Relaxed structures from a DFT study of CH2 adsorbed on Rh(111) precovered with 1.9 (MeCp) per nm²

They can include metastable forms and reference structures, such as a clean host or a free molecule. Learned potentials proposed many of the starting structures, and made any amorphous part.

A slab (C19H23Rh100), relaxed in rev-vdW-DF2 with the first 50 atoms held:
142
Lattice="13.4753 0 0 -6.7377 11.67 0 0 0 25" pbc="T T F"
Rh 0 1.556 6
Rh 2.695 1.556 6
Rh 5.39 1.556 6
Rh 8.085 1.556 6
Rh 10.78 1.556 6
Rh -1.347 3.89 6
Rh 1.348 3.89 6
Rh 4.043 3.89 6
Rh 6.738 3.89 6
Rh 9.433 3.89 6
Rh -2.695 6.224 6
Rh 0 6.224 6
Rh 2.695 6.224 6
Rh 5.39 6.224 6
Rh 8.085 6.224 6
Rh -4.043 8.558 6
Rh -1.347 8.558 6
Rh 1.348 8.558 6
Rh 4.043 8.558 6
Rh 6.738 8.558 6
Rh -5.39 10.892 6
Rh -2.695 10.892 6
Rh 0 10.892 6
Rh 2.695 10.892 6
Rh 5.39 10.892 6
Rh 1.348 0.778 8.2
Rh 4.043 0.778 8.2
Rh 6.738 0.778 8.2
Rh 9.433 0.778 8.2
Rh 12.128 0.778 8.2
Rh 0 3.112 8.2
Rh 2.695 3.112 8.2
Rh 5.39 3.112 8.2
Rh 8.085 3.112 8.2
Rh 10.78 3.112 8.2
Rh -1.347 5.446 8.2
Rh 1.348 5.446 8.2
Rh 4.043 5.446 8.2
Rh 6.738 5.446 8.2
Rh 9.433 5.446 8.2
Rh -2.695 7.78 8.2
Rh 0 7.78 8.2
Rh 2.695 7.78 8.2
Rh 5.39 7.78 8.2
Rh 8.085 7.78 8.2
Rh -4.043 10.114 8.2
Rh -1.347 10.114 8.2
Rh 1.348 10.114 8.2
Rh 4.043 10.114 8.2
Rh 6.738 10.114 8.2
Rh -2.684 9.342 10.34
Rh 5.394 0.004 10.37
Rh 8.092 0.01 10.379
Rh 13.463 0.001 10.377
Rh -1.35 2.349 10.37
Rh 4.049 2.331 10.357
Rh 6.739 2.332 10.373
Rh 9.421 2.324 10.372
Rh 1.349 2.351 10.383
Rh -2.69 4.657 10.376
Rh 0.001 4.667 10.372
Rh 2.691 4.657 10.382
Rh 5.402 4.67 10.376
Rh 8.067 4.662 10.382
Rh -4.043 7.006 10.374
Rh -1.347 6.998 10.367
Rh 1.341 6.996 10.359
Rh 4.031 7.008 10.382
Rh 6.733 7.007 10.359
Rh 0 9.345 10.358
Rh 2.71 9.323 10.378
Rh 5.387 9.335 10.371
Rh 8.084 9.327 10.383
Rh -4.048 11.665 10.353
Rh 4.058 11.663 10.371
Rh -0.009 1.544 12.504
Rh 2.707 1.545 12.516
Rh 10.778 1.556 12.511
Rh 4.028 3.895 12.509
Rh 9.444 3.89 12.503
Rh -2.726 6.206 12.501
Rh 2.703 6.231 12.513
Rh 5.387 6.208 12.511
Rh 8.079 6.23 12.515
Rh 1.329 8.553 12.519
Rh -5.391 10.93 12.501
Rh 0.023 10.875 12.502
Rh 2.684 10.901 12.503
Rh 5.375 1.542 12.589
Rh -0.009 6.244 12.588
Rh -4.049 8.55 12.587
Rh -1.325 8.553 12.62
Rh 6.741 8.553 12.578
Rh -2.705 10.916 12.623
Rh 8.091 1.555 12.714
Rh -1.355 3.883 12.715
Rh 1.364 3.887 12.725
Rh 6.729 3.906 12.733
Rh 4.022 8.543 12.731
Rh 5.384 10.902 12.715
C -2.595 9.393 13.944
H -3.591 8.807 14.31
C 5.84 1.766 14.633
C -0.043 5.724 14.632
C 6.321 8.834 14.624
C 7.222 1.24 14.699
C 8.139 2.347 14.747
C 5.965 3.234 14.706
C -0.684 3.441 14.744
C -1.187 4.788 14.698
C 1.167 4.884 14.702
C 4.984 8.215 14.701
C 6.094 10.295 14.694
C 4.678 10.543 14.747
C 0.802 3.493 14.785
C 7.354 3.609 14.789
C 3.97 9.236 14.789
H -2.168 9.643 14.932
H 7.445 0.24 15.076
H 5.154 3.87 15.072
H -2.164 5.093 15.079
H 2.123 5.27 15.066
H 4.835 7.196 15.068
H 6.853 10.982 15.071
H 5.031 1.253 15.166
H 1.407 1.443 15.167
H 9.146 2.294 15.167
H -1.231 2.593 15.164
H 8.836 5.145 15.18
H -0.086 6.68 15.166
H 7.167 8.384 15.158
H 1.904 9.765 15.185
H 4.226 11.443 15.17
H 2.679 2.653 15.444
H 7.155 5.658 15.445
H 2.288 8.049 15.442
C 1.6 2.463 15.538
C 7.851 4.812 15.545
C 2.681 9.071 15.546
H 1.334 2.495 16.612
H 7.947 4.566 16.62
H 2.849 9.271 16.621

A slab (C19H23Rh100), relaxed in rev-vdW-DF2 with the first 50 atoms held:
142
Lattice="13.4753 0 0 -6.7377 11.67 0 0 0 25" pbc="T T F"
Rh 0 1.556 6
Rh 2.695 1.556 6
Rh 5.39 1.556 6
Rh 8.085 1.556 6
Rh 10.78 1.556 6
Rh -1.347 3.89 6
Rh 1.348 3.89 6
Rh 4.043 3.89 6
Rh 6.738 3.89 6
Rh 9.433 3.89 6
Rh -2.695 6.224 6
Rh 0 6.224 6
Rh 2.695 6.224 6
Rh 5.39 6.224 6
Rh 8.085 6.224 6
Rh -4.043 8.558 6
Rh -1.347 8.558 6
Rh 1.348 8.558 6
Rh 4.043 8.558 6
Rh 6.738 8.558 6
Rh -5.39 10.892 6
Rh -2.695 10.892 6
Rh 0 10.892 6
Rh 2.695 10.892 6
Rh 5.39 10.892 6
Rh 1.348 0.778 8.2
Rh 4.043 0.778 8.2
Rh 6.738 0.778 8.2
Rh 9.433 0.778 8.2
Rh 12.128 0.778 8.2
Rh 0 3.112 8.2
Rh 2.695 3.112 8.2
Rh 5.39 3.112 8.2
Rh 8.085 3.112 8.2
Rh 10.78 3.112 8.2
Rh -1.347 5.446 8.2
Rh 1.348 5.446 8.2
Rh 4.043 5.446 8.2
Rh 6.738 5.446 8.2
Rh 9.433 5.446 8.2
Rh -2.695 7.78 8.2
Rh 0 7.78 8.2
Rh 2.695 7.78 8.2
Rh 5.39 7.78 8.2
Rh 8.085 7.78 8.2
Rh -4.043 10.114 8.2
Rh -1.347 10.114 8.2
Rh 1.348 10.114 8.2
Rh 4.043 10.114 8.2
Rh 6.738 10.114 8.2
Rh -2.684 9.341 10.341
Rh 5.394 0.001 10.371
Rh 8.09 0.006 10.37
Rh 13.47 0.003 10.366
Rh -1.349 2.347 10.37
Rh 1.349 2.346 10.38
Rh 4.051 2.33 10.358
Rh 6.738 2.332 10.375
Rh 9.42 2.324 10.37
Rh -2.686 4.653 10.379
Rh 0 4.667 10.376
Rh 2.692 4.662 10.374
Rh 5.408 4.667 10.381
Rh 8.073 4.665 10.376
Rh -4.044 7.006 10.372
Rh -1.347 6.996 10.368
Rh 1.339 6.997 10.358
Rh 4.034 7.008 10.377
Rh 6.733 7.014 10.366
Rh -0.001 9.346 10.359
Rh 2.709 9.32 10.379
Rh 5.39 9.333 10.375
Rh 8.082 9.324 10.391
Rh -4.048 11.664 10.354
Rh 4.051 11.665 10.36
Rh -0.007 1.538 12.508
Rh 2.708 1.539 12.52
Rh 10.783 1.55 12.511
Rh 4.027 3.893 12.499
Rh 9.437 3.891 12.504
Rh -2.722 6.207 12.497
Rh 2.7 6.237 12.507
Rh 5.388 6.211 12.505
Rh 8.083 6.221 12.513
Rh 1.33 8.548 12.525
Rh -5.389 10.928 12.502
Rh 0.02 10.873 12.5
Rh 2.688 10.897 12.498
Rh 5.369 1.552 12.605
Rh -0.011 6.24 12.607
Rh -4.042 8.546 12.58
Rh -1.321 8.549 12.625
Rh -2.704 10.915 12.626
Rh 5.381 10.909 12.615
Rh 8.091 1.54 12.686
Rh -1.365 3.89 12.741
Rh 1.363 3.888 12.684
Rh 6.724 3.896 12.75
Rh 4.021 8.56 12.744
Rh 6.745 8.557 12.681
C -2.579 9.397 13.951
H -3.566 8.807 14.313
C 5.879 1.811 14.643
C -0.009 5.654 14.643
C 5.405 10.31 14.644
C 7.222 1.199 14.676
C 8.214 2.241 14.724
C -0.66 3.377 14.745
C 0.817 3.426 14.719
C 1.203 4.812 14.678
C 6.186 8.068 14.719
C 6.603 9.443 14.679
C 6.084 3.277 14.767
C 7.5 3.535 14.756
C -1.166 4.727 14.76
C 4.709 8.046 14.75
C 4.231 9.405 14.762
H -2.146 9.657 14.934
H 7.382 0.178 15.028
H 2.162 5.195 15.034
H 7.572 9.802 15.03
H 9.222 2.118 15.123
H 1.433 2.618 15.116
H 4.064 3.982 15.076
H -2.834 6.083 15.066
H 6.795 7.25 15.108
H 2.638 10.826 15.084
H 5.056 1.341 15.197
H -1.202 2.526 15.162
H 7.948 4.437 15.18
H -0.029 6.599 15.2
H 4.146 7.211 15.171
H 5.406 11.249 15.212
H 10.285 4.374 15.433
H 5.327 5.195 15.423
H 2.168 9.129 15.373
C 5.079 4.127 15.489
C -2.413 5.149 15.483
C 2.989 9.854 15.476
H -2.174 5.339 16.547
H 5.048 3.836 16.556
H 3.211 9.991 16.552

A slab (C19H23Rh100), relaxed in rev-vdW-DF2 with the first 50 atoms held:
142
Lattice="13.4753 0 0 -6.7377 11.67 0 0 0 25" pbc="T T F"
Rh 0 1.556 6
Rh 2.695 1.556 6
Rh 5.39 1.556 6
Rh 8.085 1.556 6
Rh 10.78 1.556 6
Rh -1.347 3.89 6
Rh 1.348 3.89 6
Rh 4.043 3.89 6
Rh 6.738 3.89 6
Rh 9.433 3.89 6
Rh -2.695 6.224 6
Rh 0 6.224 6
Rh 2.695 6.224 6
Rh 5.39 6.224 6
Rh 8.085 6.224 6
Rh -4.043 8.558 6
Rh -1.347 8.558 6
Rh 1.348 8.558 6
Rh 4.043 8.558 6
Rh 6.738 8.558 6
Rh -5.39 10.892 6
Rh -2.695 10.892 6
Rh 0 10.892 6
Rh 2.695 10.892 6
Rh 5.39 10.892 6
Rh 1.348 0.778 8.2
Rh 4.043 0.778 8.2
Rh 6.738 0.778 8.2
Rh 9.433 0.778 8.2
Rh 12.128 0.778 8.2
Rh 0 3.112 8.2
Rh 2.695 3.112 8.2
Rh 5.39 3.112 8.2
Rh 8.085 3.112 8.2
Rh 10.78 3.112 8.2
Rh -1.347 5.446 8.2
Rh 1.348 5.446 8.2
Rh 4.043 5.446 8.2
Rh 6.738 5.446 8.2
Rh 9.433 5.446 8.2
Rh -2.695 7.78 8.2
Rh 0 7.78 8.2
Rh 2.695 7.78 8.2
Rh 5.39 7.78 8.2
Rh 8.085 7.78 8.2
Rh -4.043 10.114 8.2
Rh -1.347 10.114 8.2
Rh 1.348 10.114 8.2
Rh 4.043 10.114 8.2
Rh 6.738 10.114 8.2
Rh 2.694 0.008 10.354
Rh 5.399 0.001 10.364
Rh 10.783 0.001 10.376
Rh 1.34 2.346 10.381
Rh 4.037 2.34 10.361
Rh 6.736 2.331 10.365
Rh 9.439 2.333 10.371
Rh 12.117 2.33 10.373
Rh -2.69 4.679 10.362
Rh 0.015 4.663 10.369
Rh 2.696 4.668 10.376
Rh 5.383 4.663 10.358
Rh 8.082 4.687 10.384
Rh -4.044 7.003 10.375
Rh -1.344 6.999 10.368
Rh 1.368 6.999 10.383
Rh 4.033 7.002 10.382
Rh 6.741 6.992 10.373
Rh -5.382 9.326 10.364
Rh -2.705 9.332 10.371
Rh -0.005 9.327 10.352
Rh 2.699 9.347 10.364
Rh 5.398 9.35 10.387
Rh 1.348 11.664 10.374
Rh 6.728 11.665 10.373
Rh 2.698 1.524 12.509
Rh 0.016 1.56 12.509
Rh 8.09 1.592 12.495
Rh -1.347 3.908 12.511
Rh 6.73 3.899 12.524
Rh 9.442 3.888 12.499
Rh -0.017 6.24 12.505
Rh 5.406 6.226 12.509
Rh 4.037 8.543 12.508
Rh -1.321 8.586 12.506
Rh 1.338 8.591 12.52
Rh 6.73 8.564 12.503
Rh -5.383 10.898 12.509
Rh -2.727 10.895 12.515
Rh 5.408 1.555 12.64
Rh 4.065 3.872 12.579
Rh -2.681 6.221 12.61
Rh -0.001 10.9 12.631
Rh 2.703 10.881 12.613
Rh 10.781 1.581 12.688
Rh 1.339 3.881 12.699
Rh 2.694 6.237 12.739
Rh 8.085 6.212 12.747
Rh -4.03 8.577 12.686
Rh 5.399 10.88 12.739
C 6.178 0.445 14.157
C 3.593 4.102 14.625
C -3.177 6.538 14.643
C 3.218 11.192 14.648
C 12.255 0.097 14.744
C 10.081 0.994 14.682
C 11.475 1.35 14.717
C 2.227 3.537 14.679
C 1.279 4.615 14.738
C 3.426 5.567 14.711
C -3.325 8.009 14.682
C -4.724 8.339 14.724
H 5.404 0.017 14.823
H 6.991 0.903 14.754
C 2.024 5.899 14.792
C 8.924 5.977 14.762
C 7.991 7.073 14.754
C 4.602 10.655 14.766
H 9.278 1.635 15.048
H 2.032 2.523 15.037
H 4.308 8.527 15.049
H -2.529 8.668 15.035
H 11.867 2.288 15.115
H 9.348 3.883 15.077
H 4.218 6.211 15.1
H -5.123 9.276 15.116
H 13.268 0.053 15.152
H 4.411 3.607 15.16
H 0.273 4.531 15.157
H -2.366 6.064 15.211
H 6.985 7.005 15.175
H 0.435 7.306 15.225
H 2.409 10.708 15.209
H 7.649 4.335 15.38
H 2.069 7.979 15.404
C 8.69 4.676 15.475
C 1.463 7.073 15.548
H 5.939 9.11 15.468
C 4.871 9.369 15.492
H 8.928 4.797 16.55
H 4.556 9.465 16.548
H 1.439 6.841 16.63

A slab (C19H23Rh100), relaxed in rev-vdW-DF2 with the first 50 atoms held:
142
Lattice="13.4753 0 0 -6.7377 11.67 0 0 0 25" pbc="T T F"
Rh 0 1.556 6
Rh 2.695 1.556 6
Rh 5.39 1.556 6
Rh 8.085 1.556 6
Rh 10.78 1.556 6
Rh -1.347 3.89 6
Rh 1.348 3.89 6
Rh 4.043 3.89 6
Rh 6.738 3.89 6
Rh 9.433 3.89 6
Rh -2.695 6.224 6
Rh 0 6.224 6
Rh 2.695 6.224 6
Rh 5.39 6.224 6
Rh 8.085 6.224 6
Rh -4.043 8.558 6
Rh -1.347 8.558 6
Rh 1.348 8.558 6
Rh 4.043 8.558 6
Rh 6.738 8.558 6
Rh -5.39 10.892 6
Rh -2.695 10.892 6
Rh 0 10.892 6
Rh 2.695 10.892 6
Rh 5.39 10.892 6
Rh 1.348 0.778 8.2
Rh 4.043 0.778 8.2
Rh 6.738 0.778 8.2
Rh 9.433 0.778 8.2
Rh 12.128 0.778 8.2
Rh 0 3.112 8.2
Rh 2.695 3.112 8.2
Rh 5.39 3.112 8.2
Rh 8.085 3.112 8.2
Rh 10.78 3.112 8.2
Rh -1.347 5.446 8.2
Rh 1.348 5.446 8.2
Rh 4.043 5.446 8.2
Rh 6.738 5.446 8.2
Rh 9.433 5.446 8.2
Rh -2.695 7.78 8.2
Rh 0 7.78 8.2
Rh 2.695 7.78 8.2
Rh 5.39 7.78 8.2
Rh 8.085 7.78 8.2
Rh -4.043 10.114 8.2
Rh -1.347 10.114 8.2
Rh 1.348 10.114 8.2
Rh 4.043 10.114 8.2
Rh 6.738 10.114 8.2
Rh -2.683 9.34 10.343
Rh 2.693 0.001 10.368
Rh 8.102 0.001 10.378
Rh 13.467 0.005 10.375
Rh -1.337 2.325 10.366
Rh 1.345 2.333 10.377
Rh 4.032 2.33 10.359
Rh 6.733 2.345 10.379
Rh 9.433 2.349 10.37
Rh 0.012 4.664 10.376
Rh 2.675 4.666 10.384
Rh 5.392 4.656 10.367
Rh 8.086 4.668 10.374
Rh 10.772 4.656 10.381
Rh -1.354 6.999 10.357
Rh 1.347 7.011 10.36
Rh 4.046 7.007 10.377
Rh 6.742 6.995 10.356
Rh 9.426 7.002 10.385
Rh -5.381 9.334 10.372
Rh 0.006 9.34 10.372
Rh 2.695 9.336 10.375
Rh 5.38 9.327 10.373
Rh -1.343 11.667 10.356
Rh 4.028 11.667 10.37
Rh 5.369 1.54 12.523
Rh 8.086 1.55 12.504
Rh 10.771 1.56 12.508
Rh -1.354 3.897 12.503
Rh 4.052 3.892 12.501
Rh -2.665 6.211 12.5
Rh 0.003 6.241 12.526
Rh 2.687 6.209 12.508
Rh 5.376 6.229 12.501
Rh 6.739 8.549 12.513
Rh -5.424 10.872 12.502
Rh -0.006 10.922 12.496
Rh 5.388 10.899 12.503
Rh 2.706 1.55 12.604
Rh 8.087 6.232 12.597
Rh -1.327 8.54 12.625
Rh -4.056 8.561 12.588
Rh 1.332 8.554 12.613
Rh -2.692 10.918 12.627
Rh -0.017 1.54 12.683
Rh 6.716 3.881 12.69
Rh 9.444 3.895 12.741
Rh 4.049 8.543 12.686
Rh 2.679 10.906 12.739
Rh 1.355 3.898 12.75
C -2.596 9.391 13.944
H -3.611 8.829 14.307
C 2.174 1.794 14.641
C 8.085 5.676 14.637
C 1.865 8.837 14.648
C 0.821 1.197 14.674
C -0.157 2.253 14.718
C 7.267 3.447 14.726
C 6.876 4.831 14.677
C 3.219 8.243 14.684
C 4.197 9.297 14.715
C 3.469 10.581 14.744
C 1.983 3.263 14.767
C 8.744 3.403 14.752
C 0.57 3.538 14.755
C 9.246 4.753 14.758
C 2.054 10.308 14.761
H -2.17 9.622 14.937
H 0.643 0.178 15.025
H 5.916 5.214 15.03
H 3.405 7.232 15.05
H -1.169 2.143 15.113
H 6.65 2.643 15.133
H 4.006 3.966 15.075
H -2.556 6.111 15.053
H 5.211 9.191 15.103
H 0.026 11.032 15.051
H 2.988 1.315 15.2
H 9.293 2.56 15.178
H 0.134 4.446 15.178
H 8.1 6.625 15.187
H 1.05 8.363 15.21
H 3.913 11.488 15.163
H 8.032 0.554 15.424
H -2.206 4.406 15.437
H 2.74 5.17 15.447
C 2.993 4.102 15.495
C -2.982 5.183 15.477
C 1.04 11.156 15.475
H 10.253 5.384 16.539
H 0.995 10.856 16.54
H 3.029 3.795 16.557

A slab (C18H21Rh100), relaxed in rev-vdW-DF2 with the first 50 atoms held:
139
Lattice="13.4753 0 0 -6.7377 11.67 0 0 0 25" pbc="T T F"
Rh 0 1.556 6
Rh 2.695 1.556 6
Rh 5.39 1.556 6
Rh 8.085 1.556 6
Rh 10.78 1.556 6
Rh -1.347 3.89 6
Rh 1.348 3.89 6
Rh 4.043 3.89 6
Rh 6.738 3.89 6
Rh 9.433 3.89 6
Rh -2.695 6.224 6
Rh 0 6.224 6
Rh 2.695 6.224 6
Rh 5.39 6.224 6
Rh 8.085 6.224 6
Rh -4.043 8.558 6
Rh -1.347 8.558 6
Rh 1.348 8.558 6
Rh 4.043 8.558 6
Rh 6.738 8.558 6
Rh -5.39 10.892 6
Rh -2.695 10.892 6
Rh 0 10.892 6
Rh 2.695 10.892 6
Rh 5.39 10.892 6
Rh 1.348 0.778 8.2
Rh 4.043 0.778 8.2
Rh 6.738 0.778 8.2
Rh 9.433 0.778 8.2
Rh 12.128 0.778 8.2
Rh 0 3.112 8.2
Rh 2.695 3.112 8.2
Rh 5.39 3.112 8.2
Rh 8.085 3.112 8.2
Rh 10.78 3.112 8.2
Rh -1.347 5.446 8.2
Rh 1.348 5.446 8.2
Rh 4.043 5.446 8.2
Rh 6.738 5.446 8.2
Rh 9.433 5.446 8.2
Rh -2.695 7.78 8.2
Rh 0 7.78 8.2
Rh 2.695 7.78 8.2
Rh 5.39 7.78 8.2
Rh 8.085 7.78 8.2
Rh -4.043 10.114 8.2
Rh -1.347 10.114 8.2
Rh 1.348 10.114 8.2
Rh 4.043 10.114 8.2
Rh 6.738 10.114 8.2
Rh 2.688 0.003 10.352
Rh 5.394 0.011 10.363
Rh 8.095 0.012 10.384
Rh 13.46 0.004 10.383
Rh -1.35 2.346 10.374
Rh 4.05 2.337 10.358
Rh 6.74 2.334 10.373
Rh 9.423 2.326 10.375
Rh 1.347 2.353 10.38
Rh 0.002 4.665 10.372
Rh 2.693 4.658 10.384
Rh 5.403 4.672 10.379
Rh 8.069 4.658 10.381
Rh 10.786 4.652 10.381
Rh -1.338 6.994 10.361
Rh 1.346 6.994 10.36
Rh 4.033 7.009 10.383
Rh 6.732 7.007 10.36
Rh 9.433 6.993 10.355
Rh -2.694 9.336 10.355
Rh 0.008 9.341 10.355
Rh 2.714 9.326 10.378
Rh 5.388 9.337 10.372
Rh 8.075 9.332 10.362
Rh 4.056 11.665 10.373
Rh -0.004 1.542 12.508
Rh 2.705 1.546 12.511
Rh 10.779 1.556 12.514
Rh 4.029 3.893 12.512
Rh 9.446 3.897 12.507
Rh -2.722 6.245 12.507
Rh 2.704 6.233 12.516
Rh 5.393 6.21 12.513
Rh 8.09 6.241 12.514
Rh -4.032 8.557 12.521
Rh -1.352 8.568 12.522
Rh 1.334 8.555 12.514
Rh -5.36 10.909 12.508
Rh -2.703 10.883 12.524
Rh -0.005 10.857 12.509
Rh 2.682 10.9 12.506
Rh 5.376 1.536 12.588
Rh -0.009 6.246 12.588
Rh 6.759 8.558 12.583
Rh 8.089 1.551 12.711
Rh -1.357 3.888 12.713
Rh 1.362 3.889 12.727
Rh 6.733 3.907 12.731
Rh 4.031 8.544 12.731
Rh 5.392 10.9 12.714
C 5.838 1.768 14.629
C -0.034 5.729 14.63
C 6.328 8.837 14.627
C 7.218 1.239 14.697
C 8.138 2.342 14.746
C 5.968 3.236 14.704
C -0.695 3.452 14.746
C -1.186 4.802 14.697
C 1.169 4.878 14.704
C 4.991 8.216 14.703
C 6.098 10.297 14.696
C 4.682 10.543 14.749
C 0.79 3.49 14.788
C 7.358 3.607 14.789
C 3.977 9.236 14.791
H 7.436 0.237 15.073
H 5.159 3.874 15.072
H -2.161 5.118 15.073
H 2.127 5.255 15.072
H 4.843 7.197 15.069
H 6.858 10.984 15.074
H 5.029 1.256 15.163
H 1.346 1.433 15.192
H 9.146 2.285 15.165
H -1.25 2.609 15.166
H 8.853 5.127 15.193
H -0.07 6.685 15.163
H 7.175 8.391 15.161
H 1.91 9.766 15.189
H 4.229 11.444 15.169
H 2.658 2.609 15.422
H 7.174 5.66 15.434
H 2.293 8.048 15.437
C 1.576 2.452 15.541
C 7.859 4.806 15.546
C 2.686 9.069 15.546
H 1.335 2.51 16.619
H 7.938 4.563 16.623
H 2.854 9.264 16.622
